According to r2SCAN+rVV10, SnTl2TeS5 (Cmc21) has a convex hull distance ΔE_hull of 41 meV atom⁻¹, a cohesive energy of 3.22 eV atom⁻¹, a ρ_calc of 5.67 g/cc and a formation energy per atom including spin-orbit coupling of -0.284 eV atom⁻¹.
According to r2SCAN, GaIrV (Cmcm) has an average V Bader charge of 0.98 e, an average Ir Bader charge of -1.33 e and an average Ga Bader charge of 0.36 e.
At the r2SCAN level, PtNaRbH6 (P312) shows a closest Pt–H contact distance of 1.63 Å, a closest Na–H contact distance of 2.29 Å and a closest Rb–H contact distance of 2.76 Å.
At the r2SCAN+rVV10 level, K4I3Cl (Cmmm) shows an electron effective mass m_n* (density of states) of 0.37 m_e, a conduction-band effective DOS at room temperature of 5.7e+18 per cm³, an energy separation to the next conduction band of 0.75 eV, an effective mass of a hole (m*_h) of 2.6 m_e, a m*_DOS,h of 3.5 m_e and an effective valence band density of states (300 K) of 1.7e+20 per cm³.
At the r2SCAN+rVV10 level, ZrAt2 (P21/m) shows a closest Zr–At contact distance of 3.00 Å.
At the r2SCAN level, AlInAg6Ba2 (C2/m) shows a density of states at the Fermi level of 0.37 per eV per atom.
At the r2SCAN+U+rVV10 level, Mn2Sb3O5I3 (P-1) shows a single-crystal elastic constant C11 of 70.3 GPa, a single-crystal elastic constant C12 of 7.6 GPa, a single-crystal elastic constant C13 of 13.7 GPa, a single-crystal elastic constant C22 of 27.9 GPa, a single-crystal elastic constant C23 of 12.2 GPa and a single-crystal elastic constant C33 of 43.5 GPa.
At the r2SCAN level, Ga2RhY6 (P-62m) shows a formation enthalpy of -0.54 eV atom⁻¹.
At the r2SCAN level, DyTmO4H2 (Pm) shows a CBM effective mass of 0.47 m_e.
According to r2SCAN+U shifted to the HSE06 gap, WZrCa2O6 (P21/c) has a refractive index at 589 nm at 25° to the c axis of 2.14, a refractive index at 589 nm in a direction 10° from the a axis of 2.21 and a RI at 589 nm (along b) of 2.30.
According to r2SCAN, Pd4Ca3As4 (Pmmm) has an absorption cross section per unit volume of a small sphere in water from 400 to 700 nm of 19 μm²/μm³ and an absorption cross section per unit volume of a small sphere in water from 700 to 1350 nm of 9.5 μm²/μm³.
According to r2SCAN, Zr3IrPt2Al3 (P-62m) has an absorption cross section per unit volume of a small sphere in water from 400 to 700 nm of 15 μm²/μm³ and an absorption cross section per unit volume of a small sphere in water from 700 to 1350 nm of 5.8 μm²/μm³.
According to r2SCAN+rVV10, GdKCs2I6 (Fm-3m) has an absolute local spin moment on Gd including SOC of 6.97 μB and a spin contribution to the total magnetic moment with SOC of 6.98 μB per formula unit.
According to r2SCAN+rVV10, AgLaBr4 (C2/m) has a convex hull distance ΔE_hull of 100 meV atom⁻¹, a cohesive energy of 3.80 eV atom⁻¹ and a ρ_calc of 4.88 g/cc.
At the r2SCAN level, aluminum selenide (Al2Se3) (Cc) shows a bulk elastic modulus of 33 GPa.
According to r2SCAN, SrNiAl3 (Pnma) has a ρλ product along the least favorable axis of 30.6 ×10⁻¹⁶ Ω m².
At the r2SCAN level, Re6La4O19 (I23) shows a mean Bader basin volume V_Bader of La of 18.6 Å³, a mean Bader basin volume V_Bader of Re of 10.2 Å³ and a mean Bader basin volume V_Bader of O of 12.4 Å³.
At the r2SCAN level, AuPd7P2 (I4/mmm) shows an absorption cross section per unit volume of a small sphere in water from 400 to 700 nm of 19 μm²/μm³ and an absorption cross section per unit volume of a small sphere in water from 700 to 1350 nm of 5.9 μm²/μm³.
At the r2SCAN level, Pd2Sr3RaO4F4 (P4mm) shows a D(E_F) with spin-orbit interaction of 0.24 per eV per atom.
At the r2SCAN shifted to the HSE06 gap level, Ga2Ru (Fddd) shows a calculated energy difference ΔE (absorption onset minus band gap) of 0.94 eV, a direct absorption edge (α = 10 μm⁻¹) of 1.65 eV, an absorption coefficient at 589 nm from direct transitions of 70 per μm and an ideal solar cell efficiency η (thickness L = 0.5 μm, direct absorption) of 7.7 %.
At the r2SCAN+rVV10 level, Hg7Ag2P8I6 (C2/m) shows an electron effective mass m_n* (density of states) of 0.86 m_e, a conduction-band effective DOS at room temperature of 2e+19 per cm³, an energy separation to the next conduction band of 0.70 eV, an effective mass of a hole (m*_h) of 0.70 m_e, a m*_DOS,h of 1.9 m_e and an effective valence band density of states (300 K) of 6.8e+19 per cm³.
At the r2SCAN+U level, Fe3O2F4 (C2) shows a Pugh ratio (K/G) of 2.62, a longitudinal sound velocity of 6.93 km s⁻¹, a transverse wave speed c_T of 3.48 km s⁻¹, an average sound velocity of 3.91 km s⁻¹, a Debye temperature (Θ_D) of 518 K and a minimum lattice contribution to the thermal conductivity of 1.5 W m-1 K-1.
According to r2SCAN, CrKRb2H6 (Fm-3m) has a closest Cr–H contact distance of 1.75 Å, a closest K–H contact distance of 2.58 Å and a closest Rb–H contact distance of 3.09 Å.
At the r2SCAN+rVV10 level, CsRbS2 (Pnma) shows an average Cs Bader charge of 0.78 e, an average Rb Bader charge of 0.80 e and an average S Bader charge of -0.79 e.